Computed values

At the r²SCAN level, tetragonal Ir$_{8}$Mn in I4/mmm, #139 shows a magnetic moment at the Mn site of 3.32 Bohr magnetons.
At the r²SCAN level, tetragonal AgO$_{6}$Ta$_{2}$ in P4/mmm, #123 shows a magnetic moment at the Ag site of 0.17 Bohr magnetons.
According to r²SCAN, Cs2RhF6 in I4/mmm has a magnetic moment at the Rh site of 0.58 Bohr magnetons.
At the r²SCAN level, orthorhombic Fe$_{5}$NiTa$_{6}$ in Immm, #71 shows a magnetic moment at the Ni site of -0.47 Bohr magnetons.
According to r²SCAN, GdIr2B2 in Fddd has a magnetic moment at the Gd site of 7.10 Bohr magnetons.
According to r²SCAN+rVV10, trigonal CrGa$_{2}$Te$_{4}$ in P-3m1, #164 has a magnetic moment at the Cr site of 3.59 Bohr magnetons.
At the r²SCAN+U level, orthorhombic Ag$_{3}$CrF$_{7}$ in Cmmm, #65 shows a magnetic moment at the Cr site of 2.36 Bohr magnetons.
At the r²SCAN+U level, orthorhombic AsCrO$_{5}$Zn in Pnma, #62 shows a magnetic moment at the Cr site of 2.43 Bohr magnetons.
According to r²SCAN, cubic Co$_{2}$GeTi in Fm-3m, #225 has a magnetic moment at the Co site of 1.20 Bohr magnetons, a magnetic moment at the Ti site of -0.18 Bohr magnetons and a magnetic moment at the Ge site of 0.03 Bohr magnetons.
According to r²SCAN, orthorhombic KRhS$_{3}$U in Cmcm, #63 has a magnetic moment at the Rh site of -0.23 Bohr magnetons and a magnetic moment at the U site of 1.32 Bohr magnetons.
According to r²SCAN+rVV10, monoclinic Cr$_{2}$NpRb$_{3}$Se$_{6}$ in C2/m, #12 has a magnetic moment at the Cr site of 3.10 Bohr magnetons and a magnetic moment at the Np site of 3.61 Bohr magnetons.
According to r²SCAN+rVV10, C20H18CoN6O10 in P-1 has a magnetic moment at the Co site of 2.59 Bohr magnetons.
According to r²SCAN+U, BaFeSi4O10 in P21212 has a magnetic moment at the Fe site of 3.39 Bohr magnetons.
According to r²SCAN+rVV10, orthorhombic Fr$_{2}$Pa$_{2}$S$_{5}$ in Cmce, #64 has a magnetic moment at the Pa site of 0.80 Bohr magnetons.
According to r²SCAN, tetragonal AuCoSc$_{2}$ in P4/mmm, #123 has a magnetic moment at the Sc site of -0.12 Bohr magnetons, a magnetic moment at the Co site of 1.68 Bohr magnetons and a magnetic moment at the Au site of 0.03 Bohr magnetons.
According to r²SCAN+U, cubic CrF$_{6}$In$_{2}$Na in Fm-3m, #225 has a magnetic moment at the Cr site of 2.41 Bohr magnetons.
According to r²SCAN, rhombohedral F$_{6}$IrSr in R-3, #148 has a magnetic moment at the Ir site of 0.52 Bohr magnetons and a magnetic moment at the F site of 0.04 Bohr magnetons.
At the r²SCAN level, PbNbF6 in C2/m shows a magnetic moment at the Nb site of 0.49 Bohr magnetons.
According to r²SCAN, ScV3Ru4 in P4/mmm has a magnetic moment at the Ru site of -0.12 Bohr magnetons.
At the r²SCAN level, monoclinic Ca$_{3}$Na$_{2}$PuS$_{6}$ in C2/m, #12 shows a magnetic moment at the Pu site of 4.01 Bohr magnetons.
At the r²SCAN level, RaEuHfSnO6 in F-43m shows a magnetic moment at the Eu site of 6.90 Bohr magnetons.
At the r²SCAN level, monoclinic Am$_{2}$B$_{2}$MgO$_{6}$ in C2/m, #12 shows a magnetic moment at the Am site of 6.33 Bohr magnetons.
At the r²SCAN level, orthorhombic CuPu$_{3}$S$_{6}$ in Cmc2$_{1}$, #36 shows a magnetic moment at the Cu site of -0.15 Bohr magnetons.
According to r²SCAN, CeCd2 in P6/mmm has a magnetic moment at the Ce site of 1.23 Bohr magnetons.
According to r²SCAN, ScZrS in P4/nmm has a magnetic moment at the Zr site of 0.16 Bohr magnetons.
At the r²SCAN level, hexagonal Fe$_{3}$MnTa$_{2}$ in P6$_{3}$/mmc, #194 shows a magnetic moment at the Mn site of 2.60 Bohr magnetons.
According to r²SCAN, PuAgSn in P63/mmc has a magnetic moment at the Pu site of 5.32 Bohr magnetons.
According to r²SCAN+rVV10, monoclinic Cs$_{3}$LiTe$_{6}$U$_{2}$ in C2/m, #12 has a magnetic moment at the U site of 2.23 Bohr magnetons.
According to r²SCAN+rVV10, orthorhombic Np$_{2}$Rb$_{2}$S$_{5}$ in Cmce, #64 has a magnetic moment at the Np site of 2.97 Bohr magnetons.
According to r²SCAN, rhombohedral Ca$_{3}$Ni$_{6}$Pd$_{2}$Pt in R-3m, #166 has a magnetic moment at the Ni site of 0.53 Bohr magnetons, a magnetic moment at the Pd site of 0.12 Bohr magnetons and a magnetic moment at the Pt site of 0.08 Bohr magnetons.
At the r²SCAN level, cubic AlBa$_{2}$IrO$_{6}$ in Fm-3m, #225 shows a magnetic moment at the Ir site of 0.77 Bohr magnetons and a magnetic moment at the O site of 0.15 Bohr magnetons.
At the r²SCAN level, cubic MnRhRuSb in F-43m, #216 shows a magnetic moment at the Mn site of 3.92 Bohr magnetons, a magnetic moment at the Ru site of 0.54 Bohr magnetons and a magnetic moment at the Rh site of 0.53 Bohr magnetons.